Calculated properties

Within DFT (PBE), the (100) surface of HfCoNiSi2 [I-4m2] (7.5 Å film) is found to have a surface formation energy of 2.30 J m⁻². Within PET-OMat-S+D3(BJ) (machine-learned potential), a 2D sheet of SnPtS4 [P2/m, No. 10] (3L) is found to have an energy of cleavage of 0.46 J m⁻². A 2D sheet of PbSnO2 [P4mm, No. 99] (3L) was studied in rev-vdW-DF2, where its energy of cleavage equals 0.66 J m⁻². Within DFT (PBEsol), the (10-10) Al5GaN6 surface [P31m, No. 157] (9.4 Å thick layer) is found to have a VBM depth below vacuum of 5.89 eV. Within DFT (PBE), the (11-20) surface of AlCu [R-3m] (7.0 Å film) is found to have a mean nearest-neighbor separation of 2.557 Å, a separation of the film's two opposite outermost atomic planes of 5.640 Å and a shortest nearest-neighbor distance of 2.493 Å. GaAl5As6 [Pmm2, No. 25] was studied in DFT (PBE), where its heat of formation equals -0.46 eV/atom. The (11-20) surface of CoPt [R-3m] (9.3 Å film) was studied in r2SCAN meta-GGA, where its work function equals 4.66 eV. HfZr3 [P6_3/mmc, No. 194] was studied in PET-MAD-S 1.6 (machine-learned potential), where its volume per atom equals 23.4 Å³ per atom. Within DFT-LDA, the (11-20) CoNi surface [R-3m, No. 166] (6.1 Å thick layer) is found to have a net spin moment of 1.19 μB/atom. Ta4NbC5 [R-3m, No. 166] was studied in DFT (PBE), where its heat of formation equals -0.64 eV/atom. A 2D sheet of YLuCl6 was studied in HSE03, where its computed maximum bandgap in the neighbourhood of the Fermi energy equals 6.385 eV and its computed HOMO-LUMO energy gap ΔEHL equals 6.385 eV. Within DFT-LDA, the (11-20) In2PAs surface [R3m, No. 160] (4.3 Å thick layer) is found to have an electron affinity of 3.72 eV. Within DFT (PBEsol), ZrFe6Si6 [P6/mmm, No. 191] (remark: not the ground state) is found to have a density ρ of 6.292 g/cm³, a mean nearest-neighbor separation of 2.401 Å, a length of lattice vector a of 4.852 Å, a unit-cell edge length c of 7.700 Å and a mean Si–neighbor distance (6 nearest neighbors) of 2.423 Å. The (010) surface of GaAlAs2 [Cm] (6.0 Å film) was studied in DFT-LDA (remark: doubtful: it includes the strain energy of another functional's geometry), where its surface formation energy equals 0.91 J m⁻². A Fe atom occupying a Cr lattice site (Fe_Cr) in a sheet of GeCrTe3 (1 out of 6) was studied in DFT (PBEsol), where its VBM depth below vacuum equals 4.86 eV. Within r2SCAN meta-GGA, Fe [Fm-3m, No. 225] (remark: doubtful) is found to have a ν_VRH of 0.253, a speed of sound (longitudinal, polycrystalline) of 7.763 km/s, a transverse sound velocity vt of the polycrystalline aggregate of 4.462 km/s and a Debye temperature from elastic constants of 686.5 K. In experiments on Fe (Im-3m), the Poisson's ratio is 0.28 (welded), the longitudinal speed of sound is 5957 m/s (293 K, soft iron) and the transverse speed of sound is 3230 m/s (from measured elastic properties). In experiments on Fe (phase not stated), the Debye temperature is 453 K (32 to 95 K, calorimetric, fit over the temperature range).